gas-phase protolysis Ru(C2H5)Cp(CO)2 + HCOOH → Ru(HCOO)Cp(CO)2 + C2H6
functional: PW6B95-D3(BJ)//ωB97X-D3(BJ)
remark: the same calculation in ωB97M-V missed its lab check on transition metals' reaction enthalpies
ΔrH(298 K): -57.0 kJ mol⁻¹